{"formula": "ZnInGaO4", "sg": "R3m", "case": "Au on Ga's site, ordered model, neutral", "xc": "PBEsol", "on-site force constant of Au along the softest direction [eV/Å²]": 6.8, "middle eigenvalue of the on-site force-constant matrix of Au [eV/Å²]": 29.2, "largest eigenvalue of the on-site force-constant matrix of Au [eV/Å²]": 36.2}
{"formula": "diamond-cubic Ge", "sg": "Fd-3m", "case": "interstitial Au, charge +1", "xc": "HSE06", "remark": "rough, as an atom is too loosely held to be harmonic", "on-site force constant of Au along the softest direction [eV/Å²]": 1.1, "middle eigenvalue of the on-site force-constant matrix of Au [eV/Å²]": 9.2, "largest eigenvalue of the on-site force-constant matrix of Au [eV/Å²]": 9.2}
{"formula": "β-Si3N4", "sg": "P6_3/m, #176", "case": "Au on the Si site (AuSi), q = -3, with off-site relaxation of the gold atom", "xc": "HSE06", "on-site force constant of Au along the softest direction [eV/Å²]": 4.7, "middle eigenvalue of the on-site force-constant matrix of Au [eV/Å²]": 11.8, "largest eigenvalue of the on-site force-constant matrix of Au [eV/Å²]": 29.4}
{"formula": "4H-SiC", "case": "Au on the C site (AuC), 4H, hexagonal C site, charge state +1", "xc": "PBEsol", "remark": "from a small supercell, whose images affect the defect strongly", "on-site force constant of Au along the softest direction [eV/Å²]": 15.2, "middle eigenvalue of the on-site force-constant matrix of Au [eV/Å²]": 15.2, "largest eigenvalue of the on-site force-constant matrix of Au [eV/Å²]": 26.6}